Simulation summary

When an In atom (bonded to 4 O at 2.02 to 2.13 Å) in amorphous oxide of In and Zn in the atomic ratio 1:3 (quenched structure 6, no defects) is calculated with HSE06 on r2SCAN geometries (remark: such values missed their lab check, which had only other elements; a learned potential made the glass), the quadrupole coupling C_Q of ¹¹⁵In is 303 MHz.